Calculated properties

Calculations on neutral antisite Li on the Ga sublattice (LiGa) in LiMg<sub>2</sub>Ga [Fm-3m, #225] (32-atom cell, from the pure elements) with r2SCAN+rVV10 (remark: doubtful: it includes the strain energy of another functional's geometry) yield an E<sub>f</sub> of 0.7 eV.
Calculations on a neutral Cu interstitial in ScZnInO4 [R3m] (28-atom cell, from the pure elements) with optB88-vdW (remark: doubtful: it includes the strain energy of another functional's geometry) yield an E<sub>f</sub> of 3.1 eV.
Calculations on a neutral H interstitial in rutile GeO2 [P42/mnm] (24-atom cell, O-rich) with DFT (PBEsol) (remark: doubtful: it includes the strain energy of another functional's geometry) yield an E<sub>f</sub> of 1.7 eV.
With r2SCAN meta-GGA, we obtain for neutral antisite Si on the Ge sublattice (SiGe) in ordered Ge<sub>1.5</sub>Si<sub>1.5</sub>N<sub>4</sub> [P-6, #174] (42-atom cell, from the pure elements) (remark: doubtful: it includes the strain energy of another functional's geometry) an E<sub>f</sub> of -2.6 eV.
Calculations on a neutral Ir-on-Re antisite (site 1 of 2) in Re3Ir [I4/mmm] (32-atom cell, Re-rich) with DFT (PBEsol) yield an E<sub>f</sub> of 0.2 eV.
With revPBE, we obtain for a neutral Se vacancy in a sheet of PtSe2 (36-atom cell, Pt-rich) (remark: doubtful: it includes the strain energy of another functional's geometry) an E<sub>f</sub> of 1.3 eV.
With PET-OMat-S (machine-learned potential), we obtain for a neutral Zr monovacancy (VZr) in Zr<sub>4</sub>Co<sub>7</sub>Si<sub>6</sub> [Im-3m, #229] (34-atom cell, from the pure elements) an E<sub>f</sub> of 3.8 eV.
Calculations on a neutral P monovacancy (VP) in chalcopyrite-type zinc germanium phosphide (32-atom cell, from the pure elements) with PBE+D3(BJ) (remark: doubtful: it includes the strain energy of another functional's geometry) yield an E<sub>f</sub> of 2.0 eV.
Calculations on a neutral Ge monovacancy (VGe) (site 3 of 5) in ordered Si<sub>0.5</sub>Ge<sub>2.5</sub>N<sub>4</sub> [Pm, #6] (28-atom cell, from the pure elements) with r2SCAN meta-GGA yield an E<sub>f</sub> of 9.1 eV.
Calculations on a neutral Co interstitial (Co<sub>i</sub>) in τ-Ti<sub>3</sub>Co<sub>20</sub>B<sub>6</sub> (29-atom cell, from the pure elements) with DFT-LDA (remark: doubtful: it includes the strain energy of another functional's geometry) yield an E<sub>f</sub> of 1.3 eV.
Calculations on a neutral Te monovacancy (VTe) in PdTe (palladium monotelluride) [P4<sub>2</sub>/m, #84] (32-atom cell, Te-rich) with PET-MAD-S 1.6 (machine-learned potential) yield an E<sub>f</sub> of 2.7 eV.
Calculations on neutral antisite Ni on the Sb sublattice (NiSb) in half-Heusler ScNiSb (24-atom cell, from the pure elements) with r2SCAN meta-GGA yield an E<sub>f</sub> of 3.9 eV.
Calculations on a neutral Ni interstitial in Ni [I4/mmm] (under +1.5% of biaxial strain in the (001) plane, 27-atom cell, from the pure elements) with DFT (PBE) yield an E<sub>f</sub> of 5.1 eV.
Calculations on a neutral P vacancy (next to 4 In) in In3GaP3As [R3m] (32-atom cell, from the pure elements) with DFT (PBEsol) yield an E<sub>f</sub> of 2.2 eV.
Calculations on neutral antisite As on the Al sublattice (AsAl) (next to 3 As and 1 P) in ordered AlP<sub>0.2</sub>As<sub>0.8</sub> [I-4, #82] (30-atom cell, from the pure elements) with DFT (PBE) (remark: doubtful: it includes the strain energy of another functional's geometry) yield an E<sub>f</sub> of 2.4 eV.
With SevenNet-0 (machine-learned potential), we obtain for a neutral S monovacancy (VS) (next to 6 Lu) in Lu<sub>3</sub>ScS<sub>4</sub> [Pm-3m, #221] (32-atom cell, from the pure elements) an E<sub>f</sub> of 4.0 eV.